{"formula": "gas-phase dissociative electron attachment e⁻ + TiCpH3 → TiH3 + Cp⁻", "xc": "r2SCAN-D4//ωB97X-D3(BJ)", "remark": "not checked against measurements", "minimum energy thermochemically required for the reaction at 0 K [eV]": 2.29}
{"formula": "polar orthorhombic (Pca21) HfO2 with Ba on 3.12% of the cation sites and compensating vacancies on 1.56% of the O sites", "case": "(001) film at -3% biaxial strain, one quasi-random Hf31BaO63 cell", "xc": "DFT-r2SCAN", "remark": "not checked against measurements", "lattice parameter a [Å]": 5.111, "b-axis lattice parameter [Å]": 4.882, "c [Å]": 5.189}
{"formula": "the reaction OSiO* → SiO* + O* on Ru(10-15)", "xc": "rev-vdW-DF2", "remark": "this method missed its lab check", "activation energy (Ea) relative to the adsorbed reactant state [eV]": 1.12}
{"formula": "clean Si(111)-2×2 with adatoms", "case": "band of the scissor of PH2 bonded to Si (one mode per cell) at the reacting site after the step PH3(g) → PH2* + H* (at an adatom and the nearest rest atom (bare Si and bare Si)), 1.5 nm² cell", "xc": "DFT-PBEsol", "remark": "the product may have lower forms", "harm. freq. [cm⁻¹]": 1015}